DFT results

formula	space group	theory	formation enthalpy [eV atom⁻¹]
sodium lutetium sulfide	R-3m	r²SCAN	-2.11